Simulation summary

Calculations on MnAs4 (C2/m) with DFT (r2SCAN) yield a NN As–As separation of 2.45 Å and a Mn–As nearest-neighbor distance of 2.55 Å.
Calculations on Bi2SnSe (P21/m) with r2SCAN+rVV10 yield a Sn–Se nearest-neighbor distance of 2.73 Å and a NN Bi–Bi separation of 3.04 Å.
With DFT (r2SCAN), we obtain for In3Lu5O (I4/mcm) a Lu–O nearest-neighbor distance of 2.19 Å, a NN In–In separation of 2.97 Å and a Lu–In nearest-neighbor distance of 3.06 Å.
Calculations on MnCe4Br5 (C2/m) with r2SCAN+rVV10 yield a Ce–Mn nearest-neighbor distance of 2.41 Å and a Ce–Br nearest-neighbor distance of 2.96 Å.
With DFT (r2SCAN), we obtain for Cd2Tb (P6/mmm) a NN Cd–Cd separation of 2.83 Å and a Tb–Cd nearest-neighbor distance of 3.33 Å.
Calculations on Cr3Nb(PO4)6 (R3) with r2SCAN+U yield a P–O nearest-neighbor distance of 1.52 Å, a Cr–O nearest-neighbor distance of 1.86 Å and a Nb–O nearest-neighbor distance of 1.94 Å.
Calculations on C12H8ClNO5S (P-1) with r2SCAN+rVV10 yield a C–H nearest-neighbor distance of 1.08 Å, an O–N nearest-neighbor distance of 1.22 Å, a NN C–C separation of 1.38 Å, a C–O nearest-neighbor distance of 1.40 Å, an O–S nearest-neighbor distance of 1.43 Å and a C–Cl nearest-neighbor distance of 1.74 Å.
Calculations on Ca4GeI4 (C2/m) with r2SCAN+rVV10 yield a Ca–Ge nearest-neighbor distance of 2.84 Å and a Ca–I nearest-neighbor distance of 3.19 Å.
Calculations on RbAtCl4 (I4/mcm) with r2SCAN+rVV10 yield an At–Cl nearest-neighbor distance of 2.58 Å and a Rb–Cl nearest-neighbor distance of 3.30 Å.
With r2SCAN+rVV10, we obtain for V5RbTe8 (C2/m) a V–Te nearest-neighbor distance of 2.67 Å and a Rb–Te nearest-neighbor distance of 3.74 Å.
Calculations on AgVO5As (P21/c) with r2SCAN+U yield a V–O nearest-neighbor distance of 1.65 Å, an As–O nearest-neighbor distance of 1.69 Å and an Ag–O nearest-neighbor distance of 2.38 Å.
With r2SCAN+U, we obtain for Mn4CoO8 (R-3m) a Mn–O nearest-neighbor distance of 1.91 Å and a Co–O nearest-neighbor distance of 2.07 Å.
With r2SCAN+U, we obtain for RuCoAgF6 (P-31c) a Ru–F nearest-neighbor distance of 2.01 Å, a Co–F nearest-neighbor distance of 2.05 Å and an Ag–F nearest-neighbor distance of 2.44 Å.
Calculations on Pd4La3Ca2 (P21/c) with DFT (r2SCAN) yield a NN Pd–Pd separation of 2.82 Å, a La–Pd nearest-neighbor distance of 2.94 Å and a Ca–Pd nearest-neighbor distance of 3.16 Å.
With r2SCAN+rVV10, we obtain for C27H18Br2 (C2) a C–H nearest-neighbor distance of 1.08 Å, a NN C–C separation of 1.31 Å and a C–Br nearest-neighbor distance of 1.90 Å.
With DFT (r2SCAN), we obtain for ZnRh3Y4 (P4/mmm) an Y–Rh nearest-neighbor distance of 2.96 Å and an Y–Zn nearest-neighbor distance of 3.02 Å.